At the DFT (PBEsol) level, Cd3Hg2Zn2Se7 (R3m, No. 160) shows a c44 of 14.87 GPa, an isotropic Poisson ratio (VRH) of 0.358, an aggregate compressional wave velocity VP of 3.480 km s⁻¹, a transverse elastic wave velocity in the polycrystal of 1.636 km s⁻¹ and a Debye temperature (elastic) of 183.5 K. According to SevenNet-l3i5 (machine-learned potential), HfNbZnC (P-3m1, No. 164) has a c44 of 89.60 GPa, an isotropic Poisson ratio (VRH) of 0.319, an aggregate compressional wave velocity VP of 5.061 km s⁻¹, a transverse elastic wave velocity in the polycrystal of 2.612 km s⁻¹ and a Debye temperature (elastic) of 348.1 K. At the optB88-vdW level, InGa2AlSb4 (P-42m, No. 111) shows a c44 of 29.20 GPa, an isotropic Poisson ratio (VRH) of 0.264, a theoretical Vickers hardness (Hv, empirical model) of 3.503 GPa, an aggregate compressional wave velocity VP of 3.811 km s⁻¹, a transverse elastic wave velocity in the polycrystal of 2.159 km s⁻¹ and a Debye temperature (elastic) of 225.1 K. According to MACE-MPA-0 (machine-learned potential), MgHfCu4Zn2 (P4/mmm, No. 123) has a c44 of 57.76 GPa, an isotropic Poisson ratio (VRH) of 0.350, an aggregate compressional wave velocity VP of 4.189 km s⁻¹, a transverse elastic wave velocity in the polycrystal of 2.014 km s⁻¹ and a Debye temperature (elastic) of 276.7 K. At the DFT (PBEsol) level, lonsdaleite (C) shows a c44 of 461.9 GPa, a highest Γ-point phonon frequency of the simulation cell of 1311 cm-1, an isotropic Poisson ratio (VRH) of 0.076, an aggregate compressional wave velocity VP of 18.12 km s⁻¹, a transverse elastic wave velocity in the polycrystal of 12.28 km s⁻¹ and a Debye temperature (elastic) of 2240 K. Experiment gives C (diamond, Fd-3m) a Poisson's ratio of 0.07 (298 K), a longitudinal speed of sound of 18.2 km/s (298 K), a transverse speed of sound of 12.8 km/s and a Debye temperature of 2230 K (low-temperature value). According to PET-OMat-S (machine-learned potential), ScZr2MgN (P4/mmm, No. 123) has a c44 of 77.06 GPa, an isotropic Poisson ratio (VRH) of 0.228, an aggregate compressional wave velocity VP of 6.629 km s⁻¹, a transverse elastic wave velocity in the polycrystal of 3.934 km s⁻¹ and a Debye temperature (elastic) of 491.1 K. At the PET-OMAD-S (machine-learned potential) level, Li2HfWO6 (R-3) shows a c44 of 97.40 GPa, an isotropic Poisson ratio (VRH) of 0.242, an aggregate compressional wave velocity VP of 5.843 km s⁻¹, a transverse elastic wave velocity in the polycrystal of 3.406 km s⁻¹ and a Debye temperature (elastic) of 510.6 K. According to MACE-MPA-0 (machine-learned potential), Y3CoNi2 (P4/mmm) has a c44 of 27.86 GPa, an isotropic Poisson ratio (VRH) of 0.315, an aggregate compressional wave velocity VP of 4.518 km s⁻¹, a transverse elastic wave velocity in the polycrystal of 2.346 km s⁻¹ and a Debye temperature (elastic) of 291.1 K. According to PET-OMAD-S (machine-learned potential), SrZn2As2 (P-3m1, No. 164) has a c44 of 29.69 GPa, an isotropic Poisson ratio (VRH) of 0.249, an aggregate compressional wave velocity VP of 4.306 km s⁻¹, a transverse elastic wave velocity in the polycrystal of 2.489 km s⁻¹ and a Debye temperature (elastic) of 294.4 K. At the PET-OMAD-S (machine-learned potential) level, Ba3Ti2SnO9 (P-3m1, No. 164) shows a c44 of 98.54 GPa, an isotropic Poisson ratio (VRH) of 0.237, an aggregate compressional wave velocity VP of 6.752 km s⁻¹, a transverse elastic wave velocity in the polycrystal of 3.962 km s⁻¹ and a Debye temperature (elastic) of 555.5 K. According to PET-OMat-S (machine-learned potential), Cd2GeSiN4 (I-4, No. 82) has a c44 of 111.2 GPa, an isotropic Poisson ratio (VRH) of 0.286, an aggregate compressional wave velocity VP of 6.444 km s⁻¹, a transverse elastic wave velocity in the polycrystal of 3.528 km s⁻¹ and a Debye temperature (elastic) of 500.7 K. According to SevenNet-l3i5 (machine-learned potential), Mg4RhNi (P4/mmm, No. 123) has a c44 of 40.62 GPa, an isotropic Poisson ratio (VRH) of 0.318, an aggregate compressional wave velocity VP of 4.375 km s⁻¹, a transverse elastic wave velocity in the polycrystal of 2.262 km s⁻¹ and a Debye temperature (elastic) of 293.3 K. According to hybrid DFT (HSE06), HfPtZn2 (F-43m) has a c44 of 67.78 GPa and an isotropic Poisson ratio (VRH) of 0.402. According to PET-OMAD-S (machine-learned potential), Ga2SbBi (P-4m2, No. 115) has a c44 of 28.29 GPa, an isotropic Poisson ratio (VRH) of 0.292, an aggregate compressional wave velocity VP of 3.297 km s⁻¹, a transverse elastic wave velocity in the polycrystal of 1.787 km s⁻¹ and a Debye temperature (elastic) of 191.0 K. According to SevenNet-0+D3(BJ) (machine-learned potential), Cs2TeCl4I2 (I4/m, No. 87) (remark: doubtful: it relaxed to a cell whose proportions differ from the given one's by over 8%) has a c44 of 0.36 GPa, an isotropic Poisson ratio (VRH) of 0.439, an aggregate compressional wave velocity VP of 1.819 km s⁻¹, a transverse elastic wave velocity in the polycrystal of 0.600 km s⁻¹ and a Debye temperature (elastic) of 61.20 K. According to PET-OMAD-S (machine-learned potential), Mg4STe3 (R3m, No. 160) has a c44 of 10.01 GPa, an isotropic Poisson ratio (VRH) of 0.358, an aggregate compressional wave velocity VP of 3.923 km s⁻¹, a transverse elastic wave velocity in the polycrystal of 1.847 km s⁻¹ and a Debye temperature (elastic) of 198.4 K.